Simulation summary

| formula | symmetry | theory | result |
|---|---|---|---|
| Ti4NbCo5 | P4/mmm | SevenNet-0 (machine-learned potential) | modulus of rigidity (Hill average) 18.15 GPa; Hill-averaged Young's modulus 52.54 GPa; elastic stiffness c11 174.3 GPa; elastic stiffness c12 159.6 GPa; elastic stiffness c13 159.5 GPa; elastic stiffness c33 183.9 GPa |
| MgGeTe₂ | P4/mmm, No. 123 | PET-MAD-S 1.6 (machine-learned potential) | modulus of rigidity (Hill average) 35.02 GPa; Hill-averaged Young's modulus 84.24 GPa; elastic stiffness c11 91.67 GPa; elastic stiffness c12 38.44 GPa; elastic stiffness c13 13.16 GPa; elastic stiffness c33 112.0 GPa |
| Al₄NP₂Sb | Pm, No. 6 | PET-MAD-S 1.6 (machine-learned potential) | modulus of rigidity (Hill average) 43.00 GPa; Hill-averaged Young's modulus 109.6 GPa; Hill-averaged Poisson ratio 0.274; Vickers hardness (empirical model) 6.492 GPa; longitudinal sound velocity vl (polycrystalline) 6.487 km/s; polycrystalline transverse sound velocity 3.619 km/s |
| CdHg₄Se₂Te₃ | I4̄m2, No. 119 | SevenNet-l3i5 (machine-learned potential) | modulus of rigidity (Hill average) 11.90 GPa; Hill-averaged Young's modulus 32.28 GPa; elastic stiffness c11 59.07 GPa; elastic stiffness c12 21.74 GPa; elastic stiffness c13 32.62 GPa; elastic stiffness c33 44.65 GPa |
| LaGe2BiO6 | R-3m | PET-OMat-S (machine-learned potential) | modulus of rigidity (Hill average) 27.98 GPa; Hill-averaged Young's modulus 72.99 GPa; Hill-averaged Poisson ratio 0.304; longitudinal sound velocity vl (polycrystalline) 4.380 km/s; polycrystalline transverse sound velocity 2.323 km/s; θD from the mean sound velocity 290.3 K |
| KBrCl₆ | C2/m, No. 12 | PET-MAD-S 1.6 (machine-learned potential) | modulus of rigidity (Hill average) 4.91 GPa; Hill-averaged Young's modulus 12.74 GPa; Hill-averaged Poisson ratio 0.296; longitudinal sound velocity vl (polycrystalline) 2.789 km/s; polycrystalline transverse sound velocity 1.501 km/s; θD from the mean sound velocity 157.8 K |
| Ta₃Cr₂Mo₄ | P3̄m1, No. 164 | MACE-MPA-0 (machine-learned potential) | modulus of rigidity (Hill average) 84.09 GPa; Hill-averaged Young's modulus 229.2 GPa; elastic stiffness c11 382.8 GPa; elastic stiffness c12 206.1 GPa; elastic stiffness c13 241.2 GPa; elastic stiffness c33 366.8 GPa |
| Mn₂Ni₅Si | Pbam, No. 55 | MACE-MPA-0 (machine-learned potential) | modulus of rigidity (Hill average) 72.63 GPa; Hill-averaged Young's modulus 192.2 GPa; Hill-averaged Poisson ratio 0.323; longitudinal sound velocity vl (polycrystalline) 5.999 km/s; polycrystalline transverse sound velocity 3.066 km/s; θD from the mean sound velocity 451.9 K |